Computed values

With LDA, we obtain for a neutral H interstitial in rutile GeO2 (space group P42/mnm) (24-atom cell, Ge-rich) an energy of formation of 1.7 eV.